Calculations on Br bound to the Hf vacancy in HfN in Fm-3m (Br next to 6 N and 4 Hf) with r2SCAN yield a net Bader charge of bromine of -0.61 e and a Bader atomic volume of bromine of 17.8 Å³. With r2SCAN on r2SCAN+rVV10 geometries, we obtain for a Br atom (bonded to 2 Zn of the surface; accepting an H bond from O) of reacted HBr (split into Br (on Zn) and H (on O)) on fluorinated wurtzite-phase ZnO(10-10) carrying 11.9 F/nm² (coverage 0.75 per nm²) (remark: the surface is metastable, as it has a lower form; other products may be lower) an atoms-in-molecules (AIM) charge on Br in the ground state of -0.54 e, a Q_Bader of Br (final state, incl. core-hole charge) of 0.12 e and a Bader electron gain ΔN of the adsorbate in response to core ionization (overestimates the transferred charge) of 0.34.